Computed values

Compound & Symmetry & lab value & Theory & Result \\
\hline
C1 I1 Nd1 & C2/m & - & vdW-DF-cx & formation energy -0.90 eV/atom \\
potassium tetrathioantimonate (K$_3$SbS$_4$) & I$\bar{4}$3m & - & AFQMC on cohesion (with the RPA's size correction) & AFQMC cohesive energy 3.25 eV/atom; relative correlation contribution to the cohesive energy 42 % \\
WC-type niobium mononitride & - & NbN (cubic, Fm-3m): density 8.47 g/cm³ (298 K); NbN (phase not stated): cohesive energy 347 kcal/mol & DFT-r2SCAN & volumetric mass density 8.17 g/cc; formation energy with respect to competing phases 6 meV atom⁻¹; cohesive energy (E$_{coh}$) 6.94 eV/atom; D(E$_F$) 0.08 per eV per atom \\
La1 Na1 O4 Ti1 & P4/nmm & - & DFT-HSE06 & theoretical E$_{gap}$ 4.25 eV \\
hieratite (potassium silicofluoride) & - & - & DFT-r2SCAN & net spin moment 0.00 μB/atom \\
B18H16S2 & P21/c & - & DFT-r2SCAN & volumetric mass density 1.12 g/cc; formation energy with respect to competing phases 68 meV atom⁻¹; cohesive energy (E$_{coh}$) 4.40 eV/atom \\
Sn2 Sr1 Zn1 & P2$_1$/m & - & DFT-r2SCAN & theoretical E$_{gap}$ 0.00 eV \\
In1 Sc1 Te3 & Cmc2$_1$ & - & DFT-r2SCAN & volume 34.4 Å³/atom \\